{"formula": "ligand exchange reaction [Cu(C3H4N2)2(H2O)3]²⁺ + C3H4N2 → [Cu(C3H4N2)3(H2O)2]²⁺ + H2O in water", "case": "ligand, in any protonation state: imidazole", "xc": "PBE0-D3(BJ)/SMD//B3LYP-D4 with 12 explicit outer waters", "remark": "the same calculation in ωB97M-V/SMD missed its lab check; the method's mean absolute error on like measurements is 3.3 log units", "base-10 logarithm of the binding constant K at 25 °C": 4.8}
{"formula": "formation of [La(H3SiO4)2(H2O)6]⁺ from [La(H3SiO4)(H2O)7]²⁺ and H3SiO4⁻ with release of H2O in aqueous solution", "case": "ligand, in any protonation state: silicate", "xc": "PBE0-D3(BJ)/SMD//B3LYP-D4 with 12 explicit outer waters", "remark": "the same calculation in ωB97M-V/SMD missed its lab check; the method's mean absolute error on like measurements is 3.3 log units", "base-10 logarithm of the binding constant K at 25 °C": 1.1}
{"formula": "C2H3O2⁻ binding to [Pb(C2H3O2)(H2O)3]⁺ in water to give [Pb(C2H3O2)2(H2O)] with release of 2 H2O", "case": "ligand, in any protonation state: acetate", "xc": "r2SCAN-D4/SMD//B3LYP-D4 with 12 explicit outer waters", "remark": "the same calculation in ωB97M-V/SMD missed its lab check; the method's mean absolute error on like measurements is 2.9 log units", "base-10 logarithm of the binding constant K at 25 °C": 1.8}
{"formula": "the aqueous equilibrium [Ag(CH2N5)(H2O)] + CH2N5⁻ ⇌ [Ag(CH2N5)2]⁻ + H2O", "case": "ligand, in any protonation state: 5-aminotetrazolate", "xc": "r2SCAN-D4/SMD//B3LYP-D4 with no outer waters", "remark": "the same calculation in ωB97M-V/SMD missed its lab check; the method's mean absolute error on like measurements is 10.1 log units", "base-10 logarithm of the binding constant K at 25 °C": 8.3}
{"formula": "binding of C4H13N3 to [Ga(H2O)6]³⁺ in water to give [Ga(C4H13N3)(H2O)3]³⁺ and 3 H2O", "case": "ligand, in any protonation state: diethylenetriamine", "xc": "r2SCAN-D4/SMD//B3LYP-D4 with 12 explicit outer waters", "remark": "the same calculation in ωB97M-V/SMD missed its lab check; the method's mean absolute error on like measurements is 2.9 log units", "base-10 logarithm of the binding constant K at 25 °C": 14.1}
{"formula": "formation of [V(C2H4O2)(OH)(H2O)4]²⁺ from [V(H2O)6]³⁺ and C2H3O2⁻ in aqueous solution with release of H2O", "case": "ligand, in any protonation state: acetate", "xc": "ωB97M-V/SMD//B3LYP-D4 with 12 explicit outer waters", "remark": "this method missed its lab check; the method's mean absolute error on like measurements is 2.5 log units", "base-10 logarithm of the binding constant K at 25 °C": 2.4, "standard Gibbs free energy of reaction at 25 °C [kJ mol⁻¹]": -13.9}
{"formula": "reaction [Rh(H2O)6]³⁺ + SO4²⁻ ⇌ [Rh(SO4)(H2O)5]⁺ + H2O in aqueous solution", "case": "ligand, in any protonation state: sulfate", "xc": "ωB97M-V/SMD//B3LYP-D4 with no outer waters", "remark": "this method missed its lab check; the method's mean absolute error on like measurements is 9.3 log units", "base-10 logarithm of the binding constant K at 25 °C": 20.0, "standard Gibbs free energy of reaction at 25 °C [kJ mol⁻¹]": -114.4}
{"formula": "formation of [RuBr(H2O)5]⁺ from [Ru(H2O)6]²⁺ and Br⁻ in water with loss of H2O", "xc": "PBE0-D3(BJ)/SMD//B3LYP-D4 with 12 explicit outer waters", "remark": "the same calculation in ωB97M-V/SMD missed its lab check; the method's mean absolute error on like measurements is 3.3 log units; a structure keeps a stray imaginary mode", "base-10 logarithm of the binding constant K at 25 °C": 1.9}
{"formula": "aqueous equilibrium [Cu(C2H4NO2)2(H2O)2] + C2H4NO2⁻ ⇌ [Cu(C2H4NO2)3]⁻ + 2 H2O", "case": "ligand, in any protonation state: glycinate", "xc": "ωB97M-V/SMD//B3LYP-D4 with 12 explicit outer waters", "remark": "this method missed its lab check; the method's mean absolute error on like measurements is 2.5 log units", "base-10 logarithm of the binding constant K at 25 °C": -0.1, "standard Gibbs free energy of reaction at 25 °C [kJ mol⁻¹]": 0.4}
{"formula": "[Au(C2H3N3)(H2O)]⁺(aq) + C2H3N3(aq) ⇌ [Au(C2H3N3)2]⁺(aq) + H2O", "case": "ligand, in any protonation state: 1,2,4-triazole", "xc": "PBE0-D3(BJ)/SMD//B3LYP-D4 with no outer waters", "remark": "the same calculation in ωB97M-V/SMD missed its lab check; the method's mean absolute error on like measurements is 10.0 log units", "base-10 logarithm of the binding constant K at 25 °C": 9.2}
{"formula": "aqueous equilibrium [Sn(H2O)5]²⁺ + I⁻ ⇌ [SnI(H2O)5]⁺", "xc": "r2SCAN-D4/SMD//B3LYP-D4 with 12 explicit outer waters", "remark": "the same calculation in ωB97M-V/SMD missed its lab check; the method's mean absolute error on like measurements is 2.9 log units", "base-10 logarithm of the binding constant K at 25 °C": -4.2}
{"formula": "formation of [FeBr(H2O)5]⁺ from [Fe(H2O)6]²⁺ and Br⁻ in water with loss of H2O", "xc": "r2SCAN-D4/SMD//B3LYP-D4 with 12 explicit outer waters", "remark": "the same calculation in ωB97M-V/SMD missed its lab check; the method's mean absolute error on like measurements is 2.9 log units", "base-10 logarithm of the binding constant K at 25 °C": 0.4}